DFT results

At the GGA-PBEsol level, a Si atom occupying an As lattice site (Si<sub>As</sub>) in trigonal Al<sub>4</sub>P<sub>3</sub>As (space group P3m1, no. 156) (1-in-4 replacement) (remark: doubtful: the moment doesn't fit the electron count, so bands are partly filled on this k-mesh) shows a net spin moment of the cell of 0.556 μB and a largest spin moment on one atom of 0.088 μB.
According to HISS, a Ge atom occupying a Ga lattice site (Ge<sub>Ga</sub>) in tetragonal In<sub>3</sub>GaSb<sub>4</sub> (space group P-4m2, no. 115) (1-in-4 replacement) (remark: doubtful) has a net spin moment of the cell of 0.500 μB and a largest spin moment on one atom of 0.071 μB.
At the mBJ level, Cr substituting for Nb in Nb3Al2C (space group P4132) (8.33% Cr) shows a net spin moment of the cell of 0.989 μB and a largest spin moment on one atom of 1.200 μB.
According to r²SCAN, the neutral Ti vacancy (V<sub>Ti</sub>) (site 2 of 2) in orthorhombic Ti<sub>3</sub>GeO<sub>8</sub> (space group Cmmm, no. 65) (periodic cell with 24 atoms) has a net spin moment of the cell of 3.996 μB and a largest spin moment on one atom of 0.816 μB.
At the r2SCAN+D3(BJ) level, a Ge atom occupying an As lattice site (Ge<sub>As</sub>) (site 1 of 2) in tetragonal Ba<sub>8</sub>AgAs<sub>5</sub> (space group I-4, no. 82) (20% Ge-doped) shows a net spin moment of the cell of 1 μB.
According to r2SCAN+rVV10, a Fe atom occupying a Ge lattice site (Fe<sub>Ge</sub>) in rhombohedral GeAs<sub>2</sub>Te<sub>4</sub> (space group R-3m, no. 166) (14.3% Fe-doped) has a net spin moment of the cell of 4 μB and a largest spin moment on one atom of 3.325 μB.
According to GGA-PBEsol, In substituting for Ca (site 2 of 3) in SrCa3Hf4O12 (space group Pm) (1 in 6) has a net spin moment of the cell of 1 μB and a largest spin moment on one atom of 0.223 μB.
According to r²SCAN, a Hf atom occupying an In lattice site (Hf<sub>In</sub>) (site 2 of 5) in orthorhombic In<sub>5</sub>Al<sub>2</sub>PAs<sub>6</sub> (space group Imm2, no. 44) (1-in-10 replacement) (remark: doubtful) has a net spin moment of the cell of 0.167 μB and a largest spin moment on one atom of 0.068 μB.
According to r²SCAN, a Pt atom occupying a Ta lattice site (Pt<sub>Ta</sub>) in cubic Ca<sub>2</sub>Ta<sub>2</sub>O<sub>7</sub> (space group Fd-3m, no. 227) (1-in-8 replacement) has a net spin moment of the cell of 1 μB and a largest spin moment on one atom of 0.184 μB.
According to SOGGA11, a neutral Cr antisite on the Ca site (Cr<sub>Ca</sub>) in monoclinic Ca<sub>2</sub>CrTaO<sub>6</sub> (space group C2/m, no. 12) (periodic cell with 40 atoms) (remark: not the ground state) has a net spin moment of the cell of 16 μB and a largest spin moment on one atom of 3.555 μB.
According to r²SCAN, a Sb atom occupying a S lattice site (Sb<sub>S</sub>) (site 2 of 2) in tetragonal Cd<sub>4</sub>S<sub>3</sub>Te (space group P-4m2, no. 115) (1-in-12 replacement) (remark: doubtful) has a net spin moment of the cell of 0.333 μB and a largest spin moment on one atom of 0.137 μB.
According to HISS, the neutral Ni vacancy (V<sub>Ni</sub>) in 2H-AgNiO<sub>2</sub> (space group P6<sub>3</sub>/mmc, no. 194) (periodic cell with 32 atoms) has a net spin moment of the cell of 4 μB.